Calculated properties

Formula, System, Functional, Remark, Result
"bare WC(0001), ending in W", "ordered monolayer of the carboxylic acid C7H6O2 (R-COOH → RCOO* + ½ H2, R = phenyl), surface density 3.9 molecules per nm², 2 in each cell", r2SCAN+rVV10 on rev-vdW-DF2 geometries, "this kind of calculation missed its lab check; such changes were mostly too negative; a carboxylate has bent over, and binds through its carbon too; a ring has leant over, and binds through its carbons", change in work function on coating -1.63 eV
hydroxylated (0001) surface of α-Al2O3 with a bridging OH coverage of 15.3 per nm², "ordered monolayer of the silanetriol C11H27NO3Si (O-H* + R-Si(OH)3 → O-Si(OH)2R* + H2O, R = 11-aminoundecyl), surface density 5.11 molecules per nm², 1 in each cell", BEEF-vdW on rev-vdW-DF2 geometries, this kind of calculation missed its lab check; such changes were mostly too negative; the silanes aren't cross-linked, "change in work function on coating (the step in the vacuum level, with no band bending) 0.79 eV"
Rh(111) (clean surface), "ordered monolayer of the alcohol C4H10O (R-OH → RO* + ½ H2, R = butyl), surface density 5.36 molecules per nm², 1 in each cell", BEEF-vdW on rev-vdW-DF2 geometries, this kind of calculation missed its lab check; such changes were mostly too negative, change in work function on coating -1.44 eV
bare (10-10)-oriented AlN surface, "ordered monolayer of the thiol C12H10S (R-SH → RS* + H*, R = biphenyl-4-yl, H* on a surface anion), surface density 4.32 molecules per nm², 2 in each cell", BEEF-vdW on rev-vdW-DF2 geometries, this kind of calculation missed its lab check; such changes were mostly too negative, "change in work function on coating (the step in the vacuum level, with no band bending) -0.51 eV"
"hydroxylated rutile SnO2(110), with 4.7 terminal OH and 4.7 bridging OH per nm²", "ordered monolayer of the silanetriol C18H40O3Si (O-H* + R-Si(OH)3 → O-Si(OH)2R* + H2O, R = octadecyl), surface density 4.66 molecules per nm², 2 in each cell", r2SCAN+rVV10 on rev-vdW-DF2 geometries, this kind of calculation missed its lab check; sensitive to the slab's thickness; such changes were mostly too negative; the silanes aren't cross-linked, "change in work function on coating (the step in the vacuum level, with no band bending) 0.12 eV"
bare (100)-oriented ZrN surface, "ordered monolayer of the phosphonic acid C12H27O3P (R-PO(OH)2 → RPO3H* + ½ H2, R = dodecyl), surface density 3.18 molecules per nm², 1 in each cell", BEEF-vdW on rev-vdW-DF2 geometries, this kind of calculation missed its lab check; such changes were mostly too negative, change in work function on coating 0.25 eV
unpassivated (110) face of rutile-structured TiO2, "ordered monolayer of the amine C4H11N (R-NH2 → RNH2*, R = butyl), surface density 5.23 molecules per nm², 2 in each cell", BEEF-vdW on rev-vdW-DF2 geometries, this kind of calculation missed its lab check; sensitive to the slab's thickness; such changes were mostly too negative; not every molecule is bonded to the surface, "change in work function on coating (the step in the vacuum level, with no band bending) -1.77 eV"
Al(111) (clean surface), "ordered monolayer of the phosphonic acid C6H7O3P (R-PO(OH)2 → RPO3* + H2, R = phenyl), surface density 3.63 molecules per nm², 1 in each cell", BEEF-vdW on rev-vdW-DF2 geometries, this kind of calculation missed its lab check; such changes were mostly too negative; a thicker slab binds a little more weakly, change in work function on coating -1.13 eV